We ran HSE06 (relaxed in HSE06) on hydrogen interstitial (H_i) in amorphous Ga-Zn oxide with Ga:Zn = 1:5 (number of atoms: 150, sample index: 1, Fermi level: CBM, reference: ½H2) (remark: a learned potential made the glass; the activation energy is too high, to judge by measurements) and found that its E_form,min + E_mig (long-range), charge +1 is 0.56 eV.
We ran DFT-r2SCAN on hydrogen interstitial (H_i) in amorphous Ga-Zn oxide with Ga:Zn = 1:1 (number of atoms: 162, sample index: 2, Fermi level: CBM, reference: ½H2) (remark: a learned potential made the glass; the activation energy is too high, to judge by measurements) and found that its E_form,min + E_mig (long-range), charge +1 is 0.61 eV.
When an O vacancy in amorphous In-Ga-Zn oxide (In:Ga:Zn = 1:2:1) (171-atom sample no. 3, Fermi level at the conduction band minimum, against ½O2) is calculated with HISS (remark: a learned potential made the glass; not checked against measurements; the highest saddle's energy is only estimated; corrected for the glass's own relaxation), the E_form,min + E_mig (long-range), charge +2 is 5.29 eV.
When hydrogen interstitial (H_i) in amorphous Ga-Zn oxide with Ga:Zn = 5:1 (number of atoms: 174, sample index: 3, Fermi level: CBM, reference: ½H2) is calculated with DFT-HSE06 (remark: a learned potential made the glass; the activation energy is too high, to judge by measurements), the E_form,min + E_mig (long-range), charge +1 is 1.14 eV.
When V_O in amorphous In-Zn-O (In:Zn = 1:2 at. ratio) (number of atoms: 156, sample index: 2, Fermi level: CBM, reference: ½O2) is calculated with HISS (remark: a learned potential made the glass; not checked against measurements; corrected for the glass's own relaxation), the E_form,min + E_mig (long-range), charge +2 is 3.68 eV.
We ran HISS on missing oxygen atom in amorphous In-Ga-Zn oxide with In, Ga and Zn in the atomic ratio 2:1:1 (number of atoms: 171, sample index: 2, Fermi level: CBM, reference: ½O2) (remark: a learned potential made the glass; not checked against measurements; corrected for the glass's own relaxation) and found that its E_form,min + E_mig (long-range), charge +2 is 3.85 eV.
We ran DD-PBE0 on an O vacancy in amorphous InGaZnO4 of low density (5.24 g/cm³) (mean over samples, Fermi level at the conduction band minimum, against ½O2) (remark: a learned potential made the glass; not checked against measurements) and found that its E_form,min + E_mig (long-range), charge +2 is 5.19 eV.
We ran DD-PBE0 on V_O in amorphous In-Zn-O (In:Zn = 1:1 at. ratio) (number of atoms: 162, sample index: 7, Fermi level: CBM, reference: ½O2) (remark: a learned potential made the glass; not checked against measurements; corrected for the glass's own relaxation) and found that its E_form,min + E_mig (long-range), charge +2 is 3.39 eV.